Calculated properties

Q: What does DFT-r2SCAN give for Ag4GaAl3 [C2/m]?
A: The electrons per atom (filled shells, Al 3p) is 2.4 and the band centre from the Fermi level (filled shells, Al 3p) is -4.09 eV.

Task: estimate the DFT-r2SCAN result for La5In3Br [P63/mcm].
Answer: electrons per atom (filled shells, La 5d) 2.0, band centre from the Fermi level (filled shells, La 5d) -1.50 eV, electrons per atom (filled shells, La 4f) 0.1, band centre from the Fermi level (filled shells, La 4f) -0.91 eV, electrons per atom (filled shells, In 5s) 1.2 and band centre from the Fermi level (filled shells, In 5s) -5.04 eV

Q: What does r2SCAN+rVV10 give for PdSn4Se3 [Pm]?
A: The electrons per atom (filled shells, Pd 4d) is 9.4, the band centre from the Fermi level (filled shells, Pd 4d) is -2.97 eV, the electrons per atom (filled shells, Sn 5s) is 1.7, the band centre from the Fermi level (filled shells, Sn 5s) is -6.34 eV, the electrons per atom (filled shells, Sn 5p) is 2.0 and the electrons per atom (filled shells, Se 4p) is 4.5.

Q: What does r2SCAN+rVV10 give for BaGaAs2 [C2/c]?
A: The electrons per atom (filled shells, Ba 5p) is 6.0, the band centre from the valence band top (filled shells, Ba 5p) is -13.49 eV, the electrons per atom (filled shells, Ga 4s) is 1.1, the band centre from the valence band top (filled shells, Ga 4s) is -6.74 eV, the electrons per atom (filled shells, Ga 4p) is 1.9 and the electrons per atom (filled shells, As 4s) is 1.6.

Task: estimate the DFT-r2SCAN result for CuPtAsSe2 [Cmc21].
Answer: electrons per atom (filled shells, As 4p) 3.2, band centre from the Fermi level (filled shells, As 4p) -4.68 eV, electrons per atom (filled shells, Se 4p) 4.5 and band centre from the Fermi level (filled shells, Se 4p) -4.03 eV

Task: estimate the DFT-r2SCAN result for ScHf4NbSi4 [P4/m].
Answer: electrons per atom (filled shells, Si 3p) 3.0 and band centre from the Fermi level (filled shells, Si 3p) -3.35 eV

Task: estimate the r2SCAN+rVV10 result for C18H10CrN2O6 [P-1].
Answer: electrons per atom (filled shells, C 2p) 2.5, band centre from the valence band top (filled shells, C 2p) -5.30 eV, electrons per atom (filled shells, O 2p) 4.4 and band centre from the valence band top (filled shells, O 2p) -5.99 eV

Q: What does DFT-r2SCAN give for La3AuGe2 [Pnma]?
A: The electrons per atom (filled shells, La 5d) is 2.1, the band centre from the Fermi level (filled shells, La 5d) is -1.98 eV, the electrons per atom (filled shells, La 4f) is 0.2, the band centre from the Fermi level (filled shells, La 4f) is -1.55 eV, the electrons per atom (filled shells, Au 5d) is 9.5 and the band centre from the Fermi level (filled shells, Au 5d) is -5.30 eV.

Q: What does DFT-r2SCAN give for Ca3Ce2ZrN6 [C2/m]?
A: The electrons per atom (filled shells, N 2p) is 4.2 and the band centre from the valence band top (filled shells, N 2p) is -1.39 eV.

Q: What does r2SCAN+rVV10 give for C11H13ClN2O5S [P-1]?
A: The electrons per atom (filled shells, C 2p) is 2.8, the band centre from the valence band top (filled shells, C 2p) is -4.96 eV, the electrons per atom (filled shells, H 1s) is 0.7, the band centre from the valence band top (filled shells, H 1s) is -5.30 eV, the electrons per atom (filled shells, O 2p) is 4.5 and the band centre from the valence band top (filled shells, O 2p) is -3.50 eV.

Task: estimate the r2SCAN+U result for Bi2NiO6 [P42/mnm].
Answer: electrons per atom (filled shells, O 2p) 5.0 and band centre from the valence band top (filled shells, O 2p) -2.38 eV

Task: estimate the DFT-r2SCAN result for Ge2SiS6 [Ibam].
Answer: electrons per atom (filled shells, Ge 4s) 1.2, band centre from the valence band top (filled shells, Ge 4s) -10.18 eV, electrons per atom (filled shells, Ge 4p) 2.1, electrons per atom (filled shells, Si 3p) 2.2, electrons per atom (filled shells, S 3p) 4.5 and band centre from the valence band top (filled shells, S 3p) -2.48 eV

Task: estimate the DFT-r2SCAN result for VFeCoRu [Pmmm].
Answer: electrons per atom (filled shells, V 3d) 3.9, band centre from the Fermi level (filled shells, V 3d) -2.55 eV, electrons per atom (filled shells, Fe 3d) 6.5, band centre from the Fermi level (filled shells, Fe 3d) -3.73 eV, electrons per atom (filled shells, Co 3d) 7.7 and band centre from the Fermi level (filled shells, Co 3d) -2.82 eV

Task: estimate the DFT-r2SCAN result for LaCe2RhPd2Pb3 [Amm2].
Answer: electrons per atom (filled shells, La 5d) 2.1, band centre from the Fermi level (filled shells, La 5d) -2.21 eV, electrons per atom (filled shells, La 4f) 0.2, band centre from the Fermi level (filled shells, La 4f) -1.68 eV, electrons per atom (filled shells, Ce 5d) 2.1 and band centre from the Fermi level (filled shells, Ce 5d) -2.22 eV

Q: What does DFT-r2SCAN give for TlAcTeO6 [P-31c]?
A: The electrons per atom (filled shells, Tl 6s) is 0.7, the band centre from the valence band top (filled shells, Tl 6s) is -5.21 eV, the electrons per atom (filled shells, Tl 6p) is 0.7, the band centre from the valence band top (filled shells, Tl 6p) is -2.81 eV, the electrons per atom (filled shells, Ac 6d) is 0.9 and the band centre from the valence band top (filled shells, Ac 6d) is -2.67 eV.

Q: What does DFT-r2SCAN give for Sc2SbP [R-3m]?
A: The electrons per atom (filled shells, P 3p) is 4.1 and the band centre from the Fermi level (filled shells, P 3p) is -3.00 eV.

Q: What does DFT-r2SCAN give for La2WN4 [Fddd]?
A: The electrons per atom (filled shells, La 5d) is 1.4, the band centre from the valence band top (filled shells, La 5d) is -2.26 eV, the electrons per atom (filled shells, La 4f) is 0.2, the band centre from the valence band top (filled shells, La 4f) is -1.34 eV, the electrons per atom (filled shells, W 5d) is 3.6 and the band centre from the valence band top (filled shells, W 5d) is -3.25 eV.

Q: What does r2SCAN+rVV10 give for Rb3TlCe2Se6 [C2/m]?
A: The electrons per atom (filled shells, Ce 4f) is 1.0, the band centre from the valence band top (filled shells, Ce 4f) is -1.03 eV, the electrons per atom (filled shells, Se 4p) is 4.7 and the band centre from the valence band top (filled shells, Se 4p) is -1.66 eV.

Q: What does DFT-r2SCAN give for HfPdSi [P-62m]?
A: The electrons per atom (filled shells, Hf 5d) is 3.1, the band centre from the Fermi level (filled shells, Hf 5d) is -2.73 eV, the electrons per atom (filled shells, Pd 4d) is 9.2, the band centre from the Fermi level (filled shells, Pd 4d) is -4.00 eV, the electrons per atom (filled shells, Si 3p) is 3.1 and the band centre from the Fermi level (filled shells, Si 3p) is -3.55 eV.

Task: estimate the DFT-r2SCAN result for Ba3Hg10In [Immm].
Answer: electrons per atom (filled shells, Ba 5p) 6.0, band centre from the Fermi level (filled shells, Ba 5p) -14.33 eV, electrons per atom (filled shells, Hg 5d) 10, band centre from the Fermi level (filled shells, Hg 5d) -7.54 eV, electrons per atom (filled shells, In 5s) 1.8 and band centre from the Fermi level (filled shells, In 5s) -5.06 eV

Task: estimate the DFT-r2SCAN result for Rh4Zn2GaSn [P4/mmm].
Answer: electrons per atom (filled shells, Ga 4p) 2.3, band centre from the Fermi level (filled shells, Ga 4p) -4.18 eV, electrons per atom (filled shells, Sn 5s) 1.3, band centre from the Fermi level (filled shells, Sn 5s) -8.99 eV, electrons per atom (filled shells, Sn 5p) 2.8 and band centre from the Fermi level (filled shells, Sn 5p) -4.70 eV

Task: estimate the r2SCAN+rVV10 result for Hg2SeO2F2 [P2/c].
Answer: electrons per atom (filled shells, Hg 5d) 9.9, band centre from the valence band top (filled shells, Hg 5d) -4.71 eV, electrons per atom (filled shells, Se 4p) 2.0, band centre from the valence band top (filled shells, Se 4p) -4.90 eV, electrons per atom (filled shells, O 2p) 4.9 and band centre from the valence band top (filled shells, O 2p) -2.54 eV

Task: estimate the r2SCAN+rVV10 result for ScInGeBr6 [P312].
Answer: electrons per atom (filled shells, Ge 4p) 1.6, electrons per atom (filled shells, Br 4p) 5.3 and band centre from the valence band top (filled shells, Br 4p) -2.77 eV

Task: estimate the r2SCAN+U result for KLiPuO3 [P21/m].
Answer: electrons per atom (filled shells, O 2p) 4.9 and band centre from the valence band top (filled shells, O 2p) -2.90 eV

Q: What does DFT-r2SCAN give for V5MoCr4 [P4/mmm]?
A: The electrons per atom (filled shells, V 3d) is 3.9, the band centre from the Fermi level (filled shells, V 3d) is -1.57 eV, the electrons per atom (filled shells, Mo 4d) is 5.4, the band centre from the Fermi level (filled shells, Mo 4d) is -2.25 eV, the electrons per atom (filled shells, Cr 3d) is 5.2 and the band centre from the Fermi level (filled shells, Cr 3d) is -1.60 eV.

Task: estimate the r2SCAN+rVV10 result for Ca2SBr2 [R-3m].
Answer: electrons per atom (filled shells, S 3p) 5.4, band centre from the valence band top (filled shells, S 3p) -1.09 eV, electrons per atom (filled shells, Br 4p) 5.7 and band centre from the valence band top (filled shells, Br 4p) -1.53 eV

Task: estimate the DFT-r2SCAN result for Sc8Ge3BiTe4 [R-3m].
Answer: electrons per atom (filled shells, Bi 6s) 1.6, band centre from the Fermi level (filled shells, Bi 6s) -11.41 eV, electrons per atom (filled shells, Bi 6p) 3.9, band centre from the Fermi level (filled shells, Bi 6p) -2.77 eV, electrons per atom (filled shells, Te 5s) 1.7 and band centre from the Fermi level (filled shells, Te 5s) -12.19 eV

Task: estimate the DFT-r2SCAN result for inverse Heusler Fe2CrGa.
Answer: electrons per atom (filled shells, Fe 3d) 6.7, band centre from the Fermi level (filled shells, Fe 3d) -2.56 eV, electrons per atom (filled shells, Cr 3d) 5.1, band centre from the Fermi level (filled shells, Cr 3d) -2.41 eV, electrons per atom (filled shells, Ga 4s) 1.2 and band centre from the Fermi level (filled shells, Ga 4s) -7.37 eV

Q: What does r2SCAN+rVV10 give for YAsTe [Pnma]?
A: The electrons per atom (filled shells, Y 4d) is 2.0, the electrons per atom (filled shells, As 4s) is 1.7, the band centre from the valence band top (filled shells, As 4s) is -10.76 eV, the electrons per atom (filled shells, As 4p) is 3.4, the band centre from the valence band top (filled shells, As 4p) is -3.10 eV and the electrons per atom (filled shells, Te 5s) is 1.7.

Q: What does r2SCAN+rVV10 give for RbGaPaBr6 [P-31c]?
A: The electrons per atom (filled shells, Pa 5f) is 1.8, the band centre from the valence band top (filled shells, Pa 5f) is -1.26 eV, the electrons per atom (filled shells, Br 4p) is 5.3 and the band centre from the valence band top (filled shells, Br 4p) is -3.42 eV.

Q: What does DFT-r2SCAN give for YScGa4 [Immm]?
A: The electrons per atom (filled shells, Ga 4p) is 2.4 and the band centre from the Fermi level (filled shells, Ga 4p) is -3.04 eV.

Task: estimate the r2SCAN+rVV10 result for C10H18CuN4O14P4 [P-1].
Answer: electrons per atom (filled shells, C 2p) 2.7, band centre from the valence band top (filled shells, C 2p) -5.29 eV, electrons per atom (filled shells, P 3p) 1.3, band centre from the valence band top (filled shells, P 3p) -5.70 eV, electrons per atom (filled shells, O 2p) 5.0 and band centre from the valence band top (filled shells, O 2p) -3.51 eV